Computed values

Ba2PI in R-3m, #166, (11-20) surface, 4.7 Å film / HSE06 / mean distance to the nearest neighbour: 3.081 Å / distance between the film's outermost nuclei: 2.709 Å / shortest distance between two atoms: 2.943 Å
PdZrMoSe6 in Cm, neutral Pd interstitial, 27-atom cell, from the pure elements / PET-MAD-S 1.6 (machine-learned potential) (remark: doubtful: it includes the strain energy of another functional's geometry) / formation energy: -0.20 eV
ZrNbIr10 intermetallic in C2/m, #12 / r²SCAN / density: 19.59 g/cm³ / mean distance to the nearest neighbour: 2.717 Å / lattice constant a: 7.804 Å / lattice constant b: 7.798 Å / lattice constant c: 6.185 Å / β of the conventional cell: 108.4 °
Y2RuNiGa4 in Amm2, neutral Ru-on-Ni antisite, 32-atom cell / HSE06 / density of states within about 0.4 eV of the Fermi level: 0.512 states/eV per atom
SrCaGeS4 in Fdd2, #43 / LDA / hole mass (harmonic mean over directions): 0.852 m_e
Zr3Al2 intermetallic in P42/mnm, #136 / GGA-PBEsol / volume: 19.9 Å³ per atom
magnesium acetylide in P42/mnm, #136, (110) surface, 11.1 Å film / GGA-PBEsol / electron affinity: 4.02 eV
titanium phosphide Ti5P3 in P63/mcm, #193 / GGA-PBEsol / density of states within about 0.4 eV of the Fermi level: 0.847 states/eV per atom
ordered Ru5Si0.5Ge0.5 in C2/m, #12 / PET-MAD-S 1.6 (machine-learned potential) / bulk modulus: 249 GPa
Ti12AgZn3 intermetallic in P4/mmm, #123 / BEEF-vdW / density of states within about 0.4 eV of the Fermi level: 1.363 states/eV per atom
Mo4Ni3 intermetallic in Cmmm, #65, Fe-for-Mo substitution (15-fold site), 1 in 16 / v2-sregTM / spin polarisation near the Fermi level: -5.99 % / net spin moment of the cell: 5.222 μB / largest spin moment on one atom: 2.604 μB
LiAgAlGaS4 in I-4, #82 / r²SCAN / elastic constant C33: 74.37 GPa / elastic constant C44: 32.93 GPa / energy of mixing from LiAgAl2S4 and LiAgGa2S4 in the I-4 structure: 2.413 meV/atom / Poisson's ratio (Hill average): 0.323 / longitudinal speed of sound in a polycrystal: 5.086 km/s / transverse speed of sound in a polycrystal: 2.603 km/s
Y3As2Bi in P-3m1, #164 / r²SCAN / lattice constant a: 4.210 Å / lattice constant c: 10.48 Å
hafnium titanium germanide HfTiGe in I4/mmm, #139, neutral Ge-on-Hf antisite defect, 30-atom cell, from the pure elements / r²SCAN / formation energy: 3.24 eV
Ti2PtSi2 in P4/mbm, (100) surface, 15.4 Å film / r2SCAN+SOC / work function: 3.95 eV
zinc-blende gallium arsenide, P-for-Ga substitution, 1 in 16 / r²SCAN / substitution energy: 2.90 eV
Hg2As3Br in C2/c, #15, (110) surface, 12.1 Å film / r2SCAN+D3(BJ) (remark: doubtful: it includes the strain energy of another functional's geometry) / surface energy: 0.40 J/m²
Ni2AuSn4 intermetallic in R-3m, #166, neutral Ni interstitial, 28-atom cell / vdW-DF3-opt2 / density of states within about 0.4 eV of the Fermi level: 0.387 states/eV per atom
MgHf12Al3 in P4/mmm, neutral H interstitial, 32-atom cell, from the pure elements / GGA-PBEsol / formation energy: -0.70 eV
Ga4NPAs2 in Amm2, #38, Te-for-As substitution, 1 in 8 / SOGGA11 (remark: doubtful: it includes the strain energy of another functional's geometry) / substitution energy: 0.00 eV
TaCoNiSi3 in R3m, In substituting for Si (next to 3 Co and 1 Ni), 1 in 12 / r²SCAN / substitution energy: 2.25 eV
nickel platinum oxide NiPt3O8 in P-3m1, #164 / HSE06 / calculated band gap: 2.02 eV
HfSnS2Te2 in Cm, #8, neutral Sn-site vacancy (next to 2 S and 4 Te), 36-atom cell / r²SCAN (remark: doubtful: the average over energy may be far from the value at the Fermi level itself, and can even change the other way) / density of states within about 0.4 eV of the Fermi level: 0.213 states/eV per atom
TiTaCo2Al4 intermetallic in P4mm, #99 / PBEsol+DMFT / largest lasting moment of a d shell in the paramagnet: 0.223 μB / largest instantaneous moment of a d shell: 1.640 μB / mass enhancement of the quasiparticles: 1.255